r2SCAN meta-GGA gives Fe3ZnAl4 (space group P4/mmm) a total magnetic moment per atom of 0.36 μB/atom.